Simulation summary

| compound | space group | functional | formation energy from the elements [eV atom⁻¹] |
|---|---|---|---|
| Mg₈Pt₂In | C2/m | DFT-r2SCAN | -0.47 |
| Ti2V2W3 | R-3m | DFT-r2SCAN | -0.04 |
| Hf₄GaAlN₂ | P6̄m2 | DFT-r2SCAN | -1.19 |
| Rb2KGaBi2 | Ibam | r2SCAN+rVV10 | -0.44 |
| CaAg6Al6 | Immm | DFT-r2SCAN | -0.16 |
| RbH2Cl8 | C2/m | r2SCAN+rVV10 | -0.70 |
| C₅H₉NO₂ | P2₁2₁2₁ | r2SCAN+rVV10 | -0.39 |
| Ce₂PO₂ | P3̄m1 | DFT-r2SCAN | -2.99 |
| SrAuZn2Sn | I4mm | DFT-r2SCAN | -0.49 |
| Ca₃Au₄Al₇ | C2/m | DFT-r2SCAN | -0.62 |
| Pb₃Cu₃(PO₄)₄ | C2/c | DFT-r2SCAN | -1.88 |
| ScTiIr₂ | P4/mmm | DFT-r2SCAN | -1.03 |